First-principles data

Within LDA, a 2D sheet of monoclinic ZrSnSSe<sub>3</sub> (space group Cm, monoclinic) (layer count 2) (remark: doubtful) is found to have a conduction band minimum below the vacuum level of 5.6 eV.